DFT-PBEsol gives Sr2ScAuO6 (strontium scandium gold oxide) (Fm-3m, no. 225) (remark: doubtful) a me* of 0.51 m_0.

DFT-PBEsol gives LiAg2TaSe4 (lithium silver tantalum selenide) (I-4, no. 82) (-4.5% [100] uniaxial strain) (remark: doubtful) a me* of 0.73 m_0.

vdW-DF-C09 gives CH4N2S (P21/c) a me* of 1.20 m_0.

WC predicts that LiHTe (Pmc2_1, no. 26) (remark: doubtful) has a me* of 0.46 m_0.

DFT-r2SCAN predicts that NaGaCl3Br (Cm, no. 8) (-1.2% [010] uniaxial strain) has a me* of 0.65 m_0.

LDA+SOC predicts that xenon (Fm-3m, no. 225) (remark: doubtful: the result may owe much to the strain of another method's geometry) has a me* of 0.44 m_0.

DFT-PBEsol predicts that Cd5MgS3Te3 (Cm, no. 8) has a me* of 0.10 m_0.

DFT-HSE06 gives Cs2NiF5 (cesium nickel fluoride) (P4/mmm, no. 123) (remark: doubtful) a me* of 7.78 m_0.

r2SCAN+D3(BJ) predicts that C5H6N2O5 (P-1) (+2.4% biaxial strain in the (001) plane, other dimensions held) (remark: doubtful) has a me* of 6.00 m_0.

r2SCAN+D3(BJ) gives GeClF3 (Cmc21) (at 3 GPa) a me* of 0.60 m_0.

DFT-r2SCAN gives YScCu2O4 (yttrium scandium copper oxide) (P-3m1, no. 164) ((0001) biaxial strain, ε = -1.2%) a me* of 0.96 m_0.

DFT-HSE06 predicts that NaGeBiTe3 (P3m1, no. 156) (uniaxial [0001] strain of +2%, laterally clamped) has a me* of 0.18 m_0.